## HfO$_{2}$:Ca (Pca2₁, 3.12% cation-site substitution, 1.56% of O sites vacant for charge balance), single-domain (111) epitaxial film at -3% in-plane biaxial strain, single Hf$_{31}$CaO$_{63}$ SQS, 1 ∥ long axis, 3 ∥ polarization defined relative to the fluorite phase
r²SCAN+rVV10 results
remark: not checked against measurements
elastic constant C11: 455 GPa
elastic constant C22: 419 GPa
elastic constant C33: 395 GPa
elastic constant C23: 141 GPa
elastic constant C13: 151 GPa
elastic constant C12: 192 GPa

## wurtzite ZnO alloyed with Mg at 50% of the cation sites, (0001) growth plane, 0% biaxial strain, one quasi-random Zn$_{24}$Mg$_{24}$O$_{48}$ simulation cell, free of domain walls
GGA-PBEsol results
remark: not checked against measurements
elastic constant C11: 195 GPa
elastic constant C12: 111 GPa
elastic constant C13: 100 GPa
elastic constant C33: 174 GPa
elastic constant C44: 44 GPa

## ZrO$_{2}$:Ce (Pca2₁, Ce on 6.25% of cation sites), single-domain (111) epitaxial film at +2% in-plane biaxial strain, single Zr$_{30}$Ce$_{2}$O$_{64}$ SQS, 1 ∥ long axis, 3 ∥ polarization defined relative to the fluorite phase
DFT-LDA results
remark: not checked against measurements
elastic constant C11: 333 GPa
elastic constant C22: 375 GPa
elastic constant C33: 365 GPa
elastic constant C23: 125 GPa
elastic constant C13: 105 GPa
elastic constant C12: 131 GPa

## polar orthorhombic (Pca21) ZrO2 with Ge on 6.25% of the cation sites, (111) film at -2% biaxial strain, one quasi-random Zr30Ge2O64 cell, single domain, axis 1 the long one and 3 along the polarization as counted from fluorite
DFT-LDA results
remark: not checked against measurements
elastic constant C11: 382 GPa
elastic constant C22: 378 GPa
elastic constant C33: 366 GPa
elastic constant C23: 128 GPa
elastic constant C13: 131 GPa
elastic constant C12: 159 GPa